Task: estimate the DFT-PBEsol result for trigonal ordered Mg0.5Hg1.5SO [P3m1] (remark: doubtful: the cell and its end members may not have kept one structure).
Answer: enthalpy of mixing ΔH_mix from the P3m1 end members MgHg3O4 and MgHg3S4 65.88 meV atom⁻¹